First-principles data

formula, symmetry, system, functional, remark, ΔHf [eV atom⁻¹]
GdPdPb2, No. 63, -, PBE+U, -, -0.4
SrCaRu2O6, I-42m, -, SCAN, doubtful: it includes the strain energy of another functional's geometry, -2.0
Dy8MnAl3, P63mc, -, PBE, -, -0.2
Ta3RuC2, No. 194, -, MACE-MPA-0 (machine-learned potential), -, -0.5
InAl7N8, No. 8, -, MACE-MPA-0 (machine-learned potential), -, -1.2
W2SeTe3, P-6m2, P3m1 order with 0% unlike pairs, r²SCAN+rVV10, doubtful: it includes the strain energy of another functional's geometry, -0.2
SbAlPAs, No. 25, -, PET-OMat-S (machine-learned potential), -, 0.0
Ga6AlSb7, Cm, -, PBE, -, -0.2